Calculated properties

With r2SCAN meta-GGA, we obtain for Na₂PtCl₆ in No. 14 a computed direct band gap of 2.28 eV and a computed fundamental gap including spin–orbit effects of 2.21 eV.
With HSE06 hybrid DFT, we obtain for PdP₂S₆ in No. 5 a computed direct band gap of 1.51 eV and a computed fundamental gap including spin–orbit effects of 1.27 eV.
With HSE06 hybrid DFT, we obtain for Sr₃SnH₂ in No. 63 a computed direct band gap of 0.56 eV, a computed fundamental gap including spin–orbit effects of 0.52 eV and a computed SOC-corrected minimum direct gap of 0.52 eV.
Calculations on NaTl₃Cr₂O₈ in No. 164 with HSE06 hybrid DFT yield a computed direct band gap of 3.51 eV, a computed fundamental gap including spin–orbit effects of 3.21 eV and a computed SOC-corrected minimum direct gap of 3.41 eV.
Calculations on SrAg₂Te₂ in No. 164 with HSE06 hybrid DFT yield a computed direct band gap of 1.77 eV, a computed fundamental gap including spin–orbit effects of 1.51 eV and a computed SOC-corrected minimum direct gap of 1.51 eV.
Calculations on CaPuGe2O7 in C2 with HSE06 hybrid DFT yield a computed direct band gap of 3.46 eV.
With HSE06 hybrid DFT, we obtain for NH₄K₅Zn₄Sn₅S₁₇ in No. 119 a computed direct band gap of 2.66 eV, a computed fundamental gap including spin–orbit effects of 2.60 eV and a computed SOC-corrected minimum direct gap of 2.66 eV.
With r²SCAN+rVV10, we obtain for CdSnCl₄ in No. 10 a computed direct band gap of 3.37 eV and a computed fundamental gap including spin–orbit effects of 3.07 eV.